First-principles data

Sr2Au3Zn4Bi (No. 115) was studied in DFT (r2SCAN), where its nearest-neighbour Au–Zn distance equals 2.52 Å, its nearest-neighbour Zn–Bi distance equals 2.79 Å and its nearest-neighbour Sr–Zn distance equals 3.42 Å.
Within DFT (r2SCAN), TaNbInC (P-3m1) is found to have a nearest-neighbour Ta–C distance of 2.18 Å, a nearest-neighbour Nb–C distance of 2.19 Å and a nearest-neighbour Nb–In distance of 3.03 Å.
Sr6ZnIn (I4/mmm) was studied in DFT (r2SCAN), where its nearest-neighbour Sr–In distance equals 3.46 Å, its nearest-neighbour Sr–Zn distance equals 3.46 Å and its shortest Sr–Sr distance equals 3.79 Å.
Within DFT (r2SCAN), CsCu3Zn2Ti2O10Cl (No. 164) is found to have a nearest-neighbour Ti–O distance of 1.73 Å, a nearest-neighbour Cu–O distance of 1.84 Å, a nearest-neighbour Zn–O distance of 1.89 Å, a nearest-neighbour Cu–Cl distance of 3.18 Å and a nearest-neighbour Cs–O distance of 3.67 Å.
Within DFT (r2SCAN), AgIn (No. 187) is found to have a nearest-neighbour Ag–In distance of 2.96 Å.
Within r2SCAN+rVV10, CaAg2HgCl6 (R3) is found to have a nearest-neighbour Hg–Cl distance of 2.62 Å, a nearest-neighbour Ag–Cl distance of 2.63 Å and a nearest-neighbour Ca–Cl distance of 2.70 Å.
Within DFT (r2SCAN), RuV4S8 (No. 194) is found to have a nearest-neighbour V–S distance of 2.32 Å and a nearest-neighbour Ru–S distance of 2.37 Å.
Within r2SCAN+rVV10, Ba4Si2Te5Se3 (No. 1) is found to have a nearest-neighbour Si–Se distance of 2.26 Å, a nearest-neighbour Si–Te distance of 2.49 Å and a nearest-neighbour Ba–Se distance of 3.29 Å.
NbSb (P213) was studied in DFT (r2SCAN), where its nearest-neighbour Nb–Sb distance equals 2.77 Å.
Within DFT (r2SCAN), CoAl6Si2 (No. 189) is found to have a nearest-neighbour Co–Al distance of 2.43 Å and a nearest-neighbour Al–Si distance of 2.52 Å.
Within r2SCAN+rVV10, C15H12Cl2N2O3 (No. 9) is found to have a nearest-neighbour H–N distance of 1.02 Å, a nearest-neighbour H–O distance of 1.02 Å, a nearest-neighbour C–H distance of 1.08 Å, a nearest-neighbour C–O distance of 1.23 Å, a nearest-neighbour C–N distance of 1.29 Å and a shortest C–C distance of 1.38 Å.
Y2Hf2Sn2N (No. 139) was studied in DFT (r2SCAN), where its nearest-neighbour Hf–N distance equals 2.19 Å, its nearest-neighbour Y–N distance equals 2.65 Å and its nearest-neighbour Hf–Sn distance equals 3.09 Å.